Simulation summary

RPBE on r2SCAN geometries gives one impact of a neutral 5 eV F atom on pristine (100) facet of TiN (perpendicular impact, aimed 1.08 Å laterally from a surface N at the very top and 1.12 Å from a Ti atom 0.2 Å beneath the top, 0 K slab) (remark: not checked against measurements; one trajectory, not a mean) a net energy change after the F impact: relaxed slab with the F plus whatever left it at rest, minus pristine slab plus free F of -5.04 eV. RPBE on r2SCAN geometries gives one impact of a neutral 25 eV Ar atom on Si(111), with one OH on each top Si atom (incident along the normal, aimed at a point 0.1 Å from the highest Si atom, on a line that passes 0.70 Å from H 2.1 Å above the top and 0.18 Å from O 1.7 Å above the top, slab at 0 K) (remark: not checked against measurements; a longer run might end differently; one trajectory, not a mean) a reaction energy for initial slab + free projectile → relaxed slab + outgoing species at rest of 4.91 eV.